At the r²SCAN+rVV10 level, wurtzite GaN with Mg on 12.5% of the cation sites and compensating vacancies on 4.17% of the N sites (stress-free, one quasi-random Ga42Mg6N46 cell) shows an ECN of Ga of 3.9, an average bond length of Ga of 1.943 Å, an ECN of Mg of 3.2, an average bond length of Mg of 1.995 Å, an ECN of N of 4.0 and an average bond length of N of 1.948 Å.
According to r²SCAN+rVV10, GaN:Ca,Si (25 and 25 cat%, respectively), layered hexagonal structure with the layers fixed flat (fully relaxed Ga24Ca12Si12N48 supercell, one special quasi-random structure) has an ECN of Ga of 3.5, an average bond length of Ga of 1.946 Å, an ECN of Ca of 4.6, an average bond length of Ca of 2.309 Å, an ECN of Si of 3.7 and an average bond length of Si of 1.763 Å.
According to r²SCAN+rVV10, zinc blende GaN with Mg on 4.17% of the cation sites and Hf on 4.17% of the cation sites (stress-free, one quasi-random Ga44Mg2Hf2N48 cell) has an ECN of Ga of 4.0, an average bond length of Ga of 1.947 Å, an ECN of Hf of 4.0, an average bond length of Hf of 2.034 Å, an ECN of Mg of 4.0 and an average bond length of Mg of 2.037 Å.
According to r²SCAN+rVV10, wurtzite GaN with B on 2.08% of the cation sites (stress-free, one quasi-random Ga47BN48 cell) has an ECN of Ga of 4.0, an average bond length of Ga of 1.942 Å, an ECN of B of 4.0, an average bond length of B of 1.661 Å, an ECN of N of 3.9 and an average bond length of N of 1.930 Å.
At the r²SCAN+rVV10 level, rock salt GaN with Sc on 58.3% of the cation sites (stress-free, one quasi-random Sc28Ga20N48 cell) shows an ECN of Ga of 5.9, an average bond length of Ga of 2.162 Å, an ECN of Sc of 6.0, an average bond length of Sc of 2.210 Å, an ECN of N of 5.9 and an average bond length of N of 2.189 Å.
According to r²SCAN+rVV10, Ga0.75Sc0.25N in the NaCl (B1) structure containing 4.17% indium on the metal sites (fully relaxed Ga34Sc12In2N48 supercell, one special quasi-random structure) has an ECN of Ga of 5.9, an average bond length of Ga of 2.131 Å, an ECN of Sc of 6.0, an average bond length of Sc of 2.197 Å, an ECN of In of 5.9 and an average bond length of In of 2.220 Å.
At the r²SCAN+rVV10 level, (Zn, Hf)-codoped w-GaN with Zn on 12.5% and Hf on 12.5% of cation sites (fully relaxed Ga36Zn6Hf6N48 supercell, one special quasi-random structure) shows an ECN of Ga of 3.9, an average bond length of Ga of 1.950 Å, an ECN of Hf of 4.0, an average bond length of Hf of 2.040 Å, an ECN of Zn of 3.9 and an average bond length of Zn of 2.030 Å.
According to r²SCAN+rVV10, GaN:Zn,Hf (16.7 and 16.7 cat%, respectively), layered hexagonal structure with the layers fixed flat (fully relaxed Ga32Zn8Hf8N48 supercell, one special quasi-random structure) has an ECN of Ga of 3.7, an average bond length of Ga of 1.963 Å, an ECN of Zn of 3.7, an average bond length of Zn of 2.038 Å, an ECN of Hf of 4.4 and an average bond length of Hf of 2.085 Å.